Formula	Case	Theory	Remark	q_Bader(attacked Se) [e]	AIM charge on the departing selenium atom [e]
amorphous phase of As2Se3	reaction Se-Se + H2 → Se-H + H-Se of one molecule with one Se-Se bond, at one 2.37 Å bond picked for a low product, with the attacked Se bonded to 1 Se and 1 As, and the leaving Se to 1 Se and 1 As at an angle of 97° to the bond, before the molecule comes	r2SCAN+rVV10	a learned potential made the glass	-0.14	-0.16